intermetallic VWIn [P3m1], in the VWAl lattice | PBEsol+DMFT | calculated band gap: 0.0 eV